First-principles data

Formula & Case & Method & d(Ge–C) at the TS (bond formed) [Å] & d(H–Si) at the TS (bond formed) [Å] & TS bond length of the Ge–H bond that is cleaved [Å] & Minimum possible magnitude of the imaginary frequency at the saddle point [cm^-1] \\
\hline
otherwise hydrogen-covered (0001) face of 4H-SiC with bilayer steps & reaction GeH4(g) → GeH3* + H* (dissociative adsorption; GeH3 goes to the C atom and H to the Si atom) at an atom of a step's edge and a top atom bonded to it (bare C and bare Si), surface supercell of 2.62 nm² & r2SCAN+rVV10 & 2.76 & 1.65 & 1.76 & 188 \\